Simulation summary

[SevenNet-l3i5 (machine-learned potential)] AgCuPS₄ (I-4, tetragonal), neutral S on the Ag site (S_{Ag}), 35-atom host supercell, chemical potentials taken from the elemental phases (remark: doubtful: it relaxed to a cell whose proportions differ from the given one's by over 8%): defect formation energy = 1.0 eV
[mBEEF] KTlAu2Te2 (P-3m1), neutral K interstitial, 24-atom cell, from the pure elements (remark: doubtful: it includes the strain energy of another functional's geometry): defect formation energy = 0.5 eV
[MS-B86bl] Mn₂CrGeS₆ (R3, rhombohedral), neutral Li interstitial (Liᵢ), 30-atom host supercell, chemical potentials taken from the elemental phases (remark: doubtful: it includes the strain energy of another functional's geometry): defect formation energy = -1.7 eV
[hybrid DFT (HSE06)] Pd₃Al (P4/mbm, tetragonal), neutral H interstitial (Hᵢ), 32-site supercell, μ_Al at the Al-rich limit (remark: doubtful: it includes the strain energy of another functional's geometry): defect formation energy = -0.4 eV
[r²SCAN+rVV10] Al₇P₆As (R3m, rhombohedral), neutral Al vacancy (V_{Al}) (site 6 of 7), 56-atom host supercell, chemical potentials taken from the elemental phases (remark: doubtful: it includes the strain energy of another functional's geometry): defect formation energy = 5.3 eV
[hybrid DFT (HSE06)] TiTa₆W₅ (Immm, orthorhombic), neutral Ta vacancy (V_{Ta}) (next to 1 Ti and 7 W), 24-atom host supercell, chemical potentials taken from the elemental phases (remark: doubtful: it includes the strain energy of another functional's geometry): defect formation energy = 5.2 eV
[MACE-MPA-0 (machine-learned potential)] NbV2C2 (R-3m), neutral C vacancy, 35-atom cell, from the pure elements: defect formation energy = 1.7 eV
[DFT (r2SCAN)] La₂Rh₃Al (R-3m, rhombohedral), neutral La vacancy (V_{La}), 24-atom host supercell, chemical potentials taken from the elemental phases: defect formation energy = 2.0 eV
[r²SCAN+D4] BaSr₂S₃ (P-3m1, trigonal), neutral Ba vacancy (V_{Ba}), 24-atom host supercell, chemical potentials taken from the elemental phases (remark: doubtful: it includes the strain energy of another functional's geometry): defect formation energy = 8.1 eV
[PET-OMat-S (machine-learned potential)] SnSi₂Ge₃ (Pmm2, orthorhombic), neutral Si vacancy (V_{Si}) (next to 2 Si and 2 Sn), 24-atom host supercell, chemical potentials taken from the elemental phases: defect formation energy = 1.9 eV
[DFT (PBEsol)] Cu₄BiP₁₀ (R3m, rhombohedral), neutral Bi on the Cu site (Bi_{Cu}) (3-fold site), 30-atom host supercell, chemical potentials taken from the elemental phases: defect formation energy = 1.7 eV
[DFT (PBEsol)] Y₈Ru (P-62m, hexagonal), neutral Y vacancy (V_{Y}) (13-fold site), 27-site supercell, μ_Y at the Y-rich limit: defect formation energy = 1.8 eV
[hybrid DFT (HSE06)] Ti₂Ru₂NiAl (P3m1, trigonal), neutral Ru vacancy (V_{Ru}) (next to 3 Al, 3 Ni, 3 Ru and 5 Ti), 36-atom host supercell, chemical potentials taken from the elemental phases (remark: doubtful: it includes the strain energy of another functional's geometry): defect formation energy = 1.8 eV
[hybrid DFT (HSE06)] PtAu (P6₃/mmc, hexagonal), neutral Pt vacancy (V_{Pt}), 48-site supercell, μ_Pt at the Pt-rich limit (remark: doubtful: it includes the strain energy of another functional's geometry): defect formation energy = 1.4 eV
[DFT (PBEsol)] YAlSi₂ (P-3m1, trigonal), neutral Si vacancy (V_{Si}) (4-fold site), 32-atom host supercell, chemical potentials taken from the elemental phases (remark: doubtful): defect formation energy = 1.4 eV
[DFT (r2SCAN)] Sn3Ge8Si (Pmm2), neutral Sn vacancy (next to 2 Si and 2 Sn), 24-atom cell, from the pure elements: defect formation energy = 1.8 eV